r2SCAN ΔSCF on r2SCAN+rVV10 geometries gives a C atom (bonded to H, 2 C and Hf; one of 10 alike) of intact adsorbed HfCp2Me2 on hydroxylated m-HfO2(-111) with terminal and bridging OH coverages of 2.3 and 2.3 nm⁻² (coverage 0.76 per nm²) (remark: its lab check passed, but had no case like this) a core-level C 1s binding energy (from the vacuum level of the adsorbate-free surface, calibrated to one measured line) of 290.05 eV. PBEsol ΔSCF on r2SCAN+rVV10 geometries predicts that a C atom (bonded to H and 2 C, and to 3 Ru of the surface) of intact adsorbed HfCp2Me2 on clean Ru(0001) (coverage 0.99 per nm²) (remark: its lab check passed, but had no case like this; partly dissociated, with a bond stretched by over 18%) has a core-level C 1s binding energy (from the Fermi level, calibrated to one measured line) of 285.00 eV. PBEsol ΔSCF on r2SCAN+rVV10 geometries gives a C atom (in C5H13O2Si; bonded to 2 H and 2 C) of reacted Si(nPr)(OMe)3 (split into C5H13O2Si (on W) and CH3O (on W)) on clean W(110) (coverage 0.67 per nm²) (remark: its lab check passed, but had no case like this; other products may be lower; a charge-transfer final state, so the main line may lie higher) a core-level C 1s binding energy (from the Fermi level, calibrated to one measured line) of 284.99 eV. PBEsol ΔSCF on r2SCAN+rVV10 geometries predicts that a C atom (bonded to 2 F and 2 C; one of 4 alike) of intact adsorbed octafluorocyclobutane on bare AlN(10-10) (coverage 1.08 per nm²) (remark: its lab check passed, but had no case like this; less sure, as electrons probably drifted into a level that the hole pulls down) has a core-level C 1s binding energy (from the vacuum level of the adsorbate-free surface, calibrated to one measured line) of 296.17 eV. r2SCAN ΔSCF on r2SCAN+rVV10 geometries gives a C atom (in C6H5CoO; bonded to O and Co, and to 2 Cu of the surface) of the adsorbed product of the step CoCp(CO)2 → Co(C5H5)(CO)* + CO* on clean Cu(100) (coverage 0.99 per nm²) (remark: its lab check passed, but had no case like this; the product may have lower forms) a core-level C 1s binding energy (from the Fermi level, calibrated to one measured line) of 285.59 eV. r2SCAN ΔSCF on r2SCAN+rVV10 geometries predicts that a C atom (in a molecule with no bond to the surface; bonded to 2 H, N and C; one of 8 alike) of intact adsorbed Hf(NEt2)4 on trimethylsilylated α-cristobalite SiO2(101) (2.4 OSiMe3/nm², 2.4 OH/nm²) (coverage 0.61 per nm²) (remark: its lab check passed, but had no case like this; one of several forms of this termination) has a core-level C 1s binding energy (from the vacuum level of the adsorbate-free surface, calibrated to one measured line) of 290.00 eV. r2SCAN ΔSCF on r2SCAN+rVV10 geometries predicts that a C atom (in C9H17N2Zr; bonded to H, 2 C and Zr; one of 5 alike) of the adsorbed product of the step O-H* + ZrCp(NMe2)3 → O-Zr(C5H5)(NMe2)2* + HNMe2 on OH-terminated m-ZrO2(001) (7.5 bridging OH nm⁻²) (coverage 0.93 per nm²) (remark: its lab check passed, but had no case like this; the product may have lower forms) has a core-level C 1s binding energy (from the vacuum level of the adsorbate-free surface, calibrated to one measured line) of 289.49 eV. r2SCAN ΔSCF on r2SCAN+rVV10 geometries gives a C atom (bonded to 2 H, N and C; one of 2 alike) of intact adsorbed SiH3(NEt2) on clean Mo(110) (coverage 0.89 per nm²) (remark: its lab check passed, but had no case like this; at best metastable, as a reacted form is lower) a core-level C 1s binding energy (from the Fermi level, calibrated to one measured line) of 285.55 eV. PBEsol ΔSCF on r2SCAN+rVV10 geometries predicts that a C atom (in C6H15O3Si; bonded to 2 H, O and C; one of 3 alike) of reacted Si(OEt)4 (split into C6H15FO3Si (with F from the slab, with no bond to the surface) and C2H5O (on Si)) on F-terminated Si(100)-(2×1) (one F per dimer atom) (coverage 0.85 per nm²) (remark: its lab check passed, but had no case like this; other products may be lower) has a core-level C 1s binding energy (from the vacuum level of the adsorbate-free surface, calibrated to one measured line) of 292.00 eV. HSE06 ΔSCF on r2SCAN+rVV10 geometries predicts that a C atom (in C6H18N3Ti; bonded to 3 H and N; one of 6 alike) of the adsorbed product of the step Ti(NMe2)4 → Ti(NMe2)3* + NMe2* on bare GaAs (110) substrate (coverage 0.74 per nm²) (remark: its lab check passed, but had no case like this; the product may have lower forms) has a core-level C 1s binding energy (from the vacuum level of the adsorbate-free surface, calibrated to one measured line) of 290.83 eV. r2SCAN ΔSCF on r2SCAN+rVV10 geometries predicts that a C atom (bonded to 3 H and N; C-N 1.47 Å; one of 9 alike) of intact adsorbed Ta(NMe2)5 on bare β-Si3N4(0001) (coverage 0.67 per nm²) (remark: its lab check passed, but had no case like this; the surface is metastable, as it has a lower form; at best metastable, as a reacted form is lower) has a core-level C 1s binding energy (from the vacuum level of the adsorbate-free surface, calibrated to one measured line) of 291.61 eV. RPBE ΔSCF on r2SCAN+rVV10 geometries predicts that a C atom (bonded to F and 2 C, and to Ta of the surface) of intact adsorbed hexafluorobutadiene on distorted cubic TaN(100) without adsorbates (coverage 0.65 per nm²) (remark: its lab check passed, but had no case like this; the thin slab distorts; the surface is metastable, as it has a lower form; the slab is probably too thin, so it may be 0.4 eV off; at best metastable, as a reacted form is lower) has a core-level C 1s binding energy (from the Fermi level, calibrated to one measured line) of 286.75 eV. r2SCAN ΔSCF on r2SCAN+rVV10 geometries predicts that a C atom (in C6H17HfN2O; bonded to 2 H, N and C; C-N 1.46 Å, C-C 1.53 Å) of the adsorbed product of the step O-Hf(NEtMe)3* + H2O → O-Hf(NEtMe)2(OH)* + HNEtMe (earlier: Hf(NEtMe)4 binds at O-H and loses NEtMe as HNEtMe) on am-InGaZnO4 with a surface OH concentration of 6.9 per nm² (coverage 0.86 per nm²) (remark: its lab check passed, but had no case like this; one small patch, and a learned potential made the glass; the surface is metastable, as it has a lower form; the product may have lower forms) has a core-level C 1s binding energy (from the vacuum level of the adsorbate-free surface, calibrated to one measured line) of 289.72 eV. RPBE ΔSCF on r2SCAN+rVV10 geometries predicts that a C atom (in CHF2; bonded to H and 2 F, and to O of the surface) of reacted CF2 (turned into CHF2 (with H from the slab, on O)) on TiN(111), with a full layer of O in the places of the next N, and H on one O in three (coverage 1.08 per nm²) (remark: its lab check passed, but had no case like this; an idealized termination; other products may be lower) has a core-level C 1s binding energy (from the Fermi level, calibrated to one measured line) of 291.15 eV. PBEsol ΔSCF on r2SCAN+rVV10 geometries predicts that a C atom (in C9H24N3Zr; bonded to 2 H, N and C; one of 3 alike) of the adsorbed product of the step O-H* + Zr(NEtMe)4 → O-Zr(NEtMe)3* + HNEtMe on hydroxylated hexagonal La2O3(0001) with a surface OH concentration of 10.0 × 10¹⁴ cm⁻² (coverage 0.83 per nm²) (remark: its lab check passed, but had no case like this; one of several forms of this termination; the surface is metastable, as it has a lower form; the product may have lower forms; a little less sure, as it converged slowly) has a core-level C 1s binding energy (from the vacuum level of the adsorbate-free surface, calibrated to one measured line) of 289.40 eV. PBEsol ΔSCF on r2SCAN+rVV10 geometries predicts that a C atom (in C2H3O2; bonded to 3 H and C) of reacted acetic acid (split into C2H3O2 (on Al) and H (on O)) on bare amorphous Al2O3 (coverage 0.90 per nm²) (remark: one small patch, and a learned potential made the glass; other products may be lower) has a core-level C 1s binding energy (from the vacuum level of the adsorbate-free surface, calibrated to one measured line) of 290.99 eV. PBEsol ΔSCF on r2SCAN+rVV10 geometries predicts that a C atom (bonded to H, N and C; one of 2 alike) of intact adsorbed pyridine on Si0.5Ge0.5(100)(2×1) surface with one chlorine atom bonded to each end of every dimer (coverage 0.82 per nm²) (remark: one random arrangement of the alloy; a bond of the surface opens; less sure, as electrons probably drifted into a level that the hole pulls down) has a core-level C 1s binding energy (from the vacuum level of the adsorbate-free surface, calibrated to one measured line) of 291.79 eV. PBEsol ΔSCF on r2SCAN+rVV10 geometries predicts that a C atom (bonded to 3 H and N; one of 2 alike) of intact adsorbed SiMe3(NMe2) on adsorbate-free β-Ga2O3(010) (coverage 0.73 per nm²) (remark: its lab check passed, but had no case like this; the surface is metastable, as it has a lower form) has a core-level C 1s binding energy (from the vacuum level of the adsorbate-free surface, calibrated to one measured line) of 291.54 eV. PBEsol ΔSCF on r2SCAN+rVV10 geometries gives a C atom (in C2H3O; bonded to O and C, and to 3 Ti of the surface) of reacted acetic acid (split into C2H3O (on Ti) and OH (on Ti)) on bare Ti(0001) (coverage 0.84 per nm²) (remark: its lab check passed, but had no case like this; other products may be lower) a core-level C 1s binding energy (from the Fermi level, calibrated to one measured line) of 284.64 eV. r2SCAN ΔSCF on r2SCAN+rVV10 geometries gives a C atom (bonded to H, 2 C and Ru; one of 5 alike) of intact adsorbed RuCp2 on clean Co(0001) (coverage 1.19 per nm²) (remark: its lab check passed, but had no case like this; partly dissociated, with a bond stretched by over 18%; at best metastable, as a reacted form is lower) a core-level C 1s binding energy (from the Fermi level, calibrated to one measured line) of 284.66 eV. PBEsol ΔSCF on r2SCAN+rVV10 geometries predicts that a C atom (bonded to 2 O and C) of intact adsorbed acetic acid on bare In0.5Ga0.5As (110) substrate (coverage 0.69 per nm²) (remark: its lab check passed, but had no case like this; the alloy is an ordered stand-in; less sure, as electrons probably drifted into a level that the hole pulls down) has a core-level C 1s binding energy (from the vacuum level of the adsorbate-free surface, calibrated to one measured line) of 293.23 eV. HSE06 ΔSCF on r2SCAN+rVV10 geometries gives a C atom (bonded to 2 C and N) of intact adsorbed aniline on am-Ta2O5 with a surface OH concentration of 4.7 per nm² (coverage 0.79 per nm²) (remark: its lab check passed, but had no case like this; one small patch, and a learned potential made the glass; the surface is metastable, as it has a lower form) a core-level C 1s binding energy (from the vacuum level of the adsorbate-free surface, calibrated to one measured line) of 290.79 eV.